Simulation summary

Calculations on Ge<sub>2</sub>H<sub>12</sub>B<sub>2</sub>N<sub>2</sub> (space group P2<sub>1</sub>/c) with HSE06 (remark: doubtful) yield a directionally averaged hole effective mass (harmonic mean) of 1.995 mₑ.
With r2SCAN+D3(BJ), we obtain for Pb<sub>2</sub>CdMgO<sub>4</sub> (space group Pmm2) a directionally averaged hole effective mass (harmonic mean) of 0.839 mₑ and a median energy of optical transitions of 5.459 eV.
Calculations on Pb2HgS2Te (space group Cm) with LDA (remark: doubtful: the gap is so narrow that the bands may be inverted) yield a directionally averaged hole effective mass (harmonic mean) of 0.333 mₑ.
Calculations on SeO<sub>3</sub> (space group P-42<sub>1</sub>c) (at 4 GPa) with TASK (remark: doubtful) yield a directionally averaged hole effective mass (harmonic mean) of 6.636 mₑ.
Calculations on Al4SnSiTe2 (space group I-4) (on the lattice of Al4SnSiSe2) with mBJ yield a directionally averaged hole effective mass (harmonic mean) of 0.366 mₑ.
Calculations on C<sub>13</sub>H<sub>12</sub>N<sub>2</sub>O<sub>2</sub> (space group P-1) (+0.8% biaxial strain in the (001) plane) with LDA yield a directionally averaged hole effective mass (harmonic mean) of 5.334 mₑ.
With SCAN+rVV10, we obtain for C<sub>4</sub>H<sub>4</sub>Cl<sub>2</sub>HgN<sub>2</sub>O (space group P2<sub>1</sub>/c) (remark: doubtful) a directionally averaged hole effective mass (harmonic mean) of 6.145 mₑ.
Calculations on CO2 (space group Pnma) with r2SCAN+D3(BJ) yield a directionally averaged hole effective mass (harmonic mean) of 3.674 mₑ.